With r2SCAN+rVV10 on rev-vdW-DF2 geometries, we obtain for an ordered monolayer of the alcohol C8H18O (R-OH → RO* + ½ H2, R = octyl) on clean Co(0001) (5.44 molecules/nm², 2 per cell) (remark: this kind of calculation missed its lab check; such changes were mostly too negative) a work function shift relative to the uncoated surface of -2.15 eV.
Calculations on an ordered monolayer of the phosphonic acid C12H24F3O3P (R-PO(OH)2 → RPO3H* + H*, R = 12,12,12-trifluorododecyl, H* on a surface anion) on pristine α-Al2O3(0001) (3.83 molecules/nm², 3 per cell) with BEEF-vdW on rev-vdW-DF2 geometries (remark: this kind of calculation missed its lab check; such changes were mostly too negative; includes a rearrangement of the surface) yield a work function change upon coating (vacuum level shift, no band bending) of 0.62 eV.
Calculations on an ordered monolayer of the thiol C4H10S (R-SH → RS* + H*, R = butyl, H* on a surface anion) on bare (001)-oriented monoclinic WO3 surface (3.69 molecules/nm², 2 per cell) with BEEF-vdW on rev-vdW-DF2 geometries (remark: this kind of calculation missed its lab check; such changes were mostly too negative; protons moved, so the layer isn't quite the equation's product) yield a work function change upon coating (vacuum level shift, no band bending) of -1.90 eV.
With optB88-vdW on rev-vdW-DF2 geometries, we obtain for an ordered monolayer of the alkyne C8H6 (R-C≡CH → RCC* + ½ H2, R = phenyl) on clean W(110) (4.72 molecules/nm², 2 per cell) (remark: this kind of calculation missed its lab check; such changes were mostly too negative; noisy by about 0.05 eV) a work function shift relative to the uncoated surface of -1.01 eV.